DFT results

Ba1 C1 F2 O3 Zn1 [P6_3/m], point defect V_Ba; r²SCAN with HSE06 band edges; PL band width W(300 K) for electron capture by the -1 state: 0.75 eV